At the rev-vdW-DF2 + harmonic transition-state theory level, outward N diffusion at Rh(100) (areal density 1.7 N atoms/nm², from the strongest binding site no more than 2.15 Å below the surface to the strongest one on it) shows a log₁₀ rate constant (s⁻¹) at 200 °C of 12.0, a log₁₀ rate constant (s⁻¹) at 300 °C of 12.2 and a log₁₀ rate constant (s⁻¹) at 400 °C of 12.3.